Computed values

Formula, Symmetry, Method, Remark, Result
YSc2Te, "Cmcm, No. 63", r2SCAN+rVV10, the magnetic order is undecided, magnetic moment 0.23 μB/atom
NaPt4Ge2, "P42/mnm, No. 136", r2SCAN, -, formation energy -0.49 eV/atom
Li4Ni3Ti3Sb2O16, "C2, No. 5", r2SCAN+U, -, volume 10.8 Å³/atom
ZnMnTe2, "P-4m2, No. 115", r2SCAN+rVV10, -, free path beyond which half of the heat is carried at 300 K by the Boltzmann equation in r2SCAN 198.8 nm; share of the heat-carrying phonons' scattering that is by four-phonon collisions at 300 K by the Boltzmann equation in r2SCAN 28.0 %
Na7Cd2, "P-3m1, No. 164", "r2SCAN+rVV10, for the best-conducting or the mean polarisation", -, energy of the lowest plasmon for the best-conducting or the mean polarisation 7.27 eV
Zr5O2N, C2/c, anisotropic Eliashberg theory in r2SCAN, -, superconducting temperature by anisotropic Eliashberg theory in r2SCAN 1.4 K
Sc4TiN5, "C2/m, No. 12", r2SCAN, -, bulk modulus 228 GPa
EuCo9Si2, "I41/amd, No. 141", r2SCAN, -, magnetic moment 0.49 μB/atom